DFT results

When Ba$_{4}$KB$_{3}$N$_{6}$ (No. 229) is calculated with r2SCAN, the mean Bader effective charge Q$_{B}$ of K is 0.78 e, the mean Bader effective charge Q$_{B}$ of Ba is 1.51 e, the mean Bader effective charge Q$_{B}$ of B is 2.08 e and the mean Bader effective charge Q$_{B}$ of N is -2.18 e.
We ran r2SCAN+rVV10 on MgPa$_{2}$Ca$_{3}$As$_{6}$ (No. 12) and found that its mean Bader effective charge Q$_{B}$ of Ca is 1.44 e, its mean Bader effective charge Q$_{B}$ of Pa is 1.93 e, its mean Bader effective charge Q$_{B}$ of Mg is 1.65 e and its mean Bader effective charge Q$_{B}$ of As is -1.64 e.
We ran r2SCAN+rVV10 on HfTeSe (C2/m) and found that its mean Bader effective charge Q$_{B}$ of Hf is 1.95 e, its mean Bader effective charge Q$_{B}$ of Te is -0.90 e and its mean Bader effective charge Q$_{B}$ of Se is -1.06 e.
We ran r2SCAN on GaNiLa$_{4}$ (No. 15) and found that its mean Bader effective charge Q$_{B}$ of La is 0.77 e, its mean Bader effective charge Q$_{B}$ of Ni is -1.37 e and its mean Bader effective charge Q$_{B}$ of Ga is -1.69 e.
We ran r2SCAN+rVV10 on C13H8BrClFNO (P-1) and found that its mean Bader effective charge Q$_{B}$ of C is 0.18 e, its mean Bader effective charge Q$_{B}$ of H is 0.15 e, its mean Bader effective charge Q$_{B}$ of O is -1.21 e, its mean Bader effective charge Q$_{B}$ of N is -1.34 e, its mean Bader effective charge Q$_{B}$ of Br is -0.05 e and its mean Bader effective charge Q$_{B}$ of Cl is -0.26 e.
When Sc2Mo4Al3C3 (Cmcm) is calculated with r2SCAN, the mean Bader effective charge Q$_{B}$ of Sc is 1.59 e, the mean Bader effective charge Q$_{B}$ of Mo is 0.35 e, the mean Bader effective charge Q$_{B}$ of Al is 0.06 e and the mean Bader effective charge Q$_{B}$ of C is -1.59 e.
We ran r2SCAN on MgPd2Zn5 (Pbam) and found that its mean Bader effective charge Q$_{B}$ of Mg is 1.59 e, its mean Bader effective charge Q$_{B}$ of Pd is -0.90 e and its mean Bader effective charge Q$_{B}$ of Zn is 0.04 e.
When Sr3Ag2Sn7 (P2/m) is calculated with r2SCAN, the mean Bader effective charge Q$_{B}$ of Sr is 1.38 e, the mean Bader effective charge Q$_{B}$ of Ag is -0.60 e and the mean Bader effective charge Q$_{B}$ of Sn is -0.42 e.